Simulation summary

crystal, theory, remark, result
amorphous Si0.73Al0.15Sr0.12O1.81, r²SCAN+rVV10, a learned potential made the glass, Cahill-Pohl minimum thermal conductivity at 300 K 1.0 W/(m K); Cahill-Pohl minimum thermal conductivity at high temperature 1.2 W/(m K); longitudinal speed of sound 5.57 km/s; transverse speed of sound 3.35 km/s
amorphous Zn0.42Zr0.3In0.28O1.44, r²SCAN+rVV10, a learned potential made the glass; this method failed its lab check; its conductivities tend to be low, Allen-Feldman thermal conductivity (100 K) 0.469 W/(m K); Allen-Feldman thermal conductivity (150 K) 0.626 W/(m K); Allen-Feldman thermal conductivity (200 K) 0.735 W/(m K); Allen-Feldman thermal conductivity (250 K) 0.810 W/(m K); Allen-Feldman thermal conductivity (400 K) 0.923 W/(m K); Allen-Feldman thermal conductivity (500 K) 0.956 W/(m K)